compound, system, functional, remark, "EB(Mo 3d5/2) (EF = 0, calibrated to one experimental line) [eV]", binding energy offset of the molybdenum 3d5/2 photoemission peak from the substrate's own peak [eV]
clean Mo(110), "surface Mo atom (bonded to 10 Mo, and to Cl of the adsorbate; 0.1 Å above the adsorbate-free surface's top heavy atom; one of 3 alike) beside intact adsorbed SiCl4, adsorbate coverage of 0.89 per nm²", RPBE ΔSCF on r2SCAN+rVV10 geometries, "its lab check passed, but had no case like this; at best metastable, as a reacted form is lower", 227.71, -0.18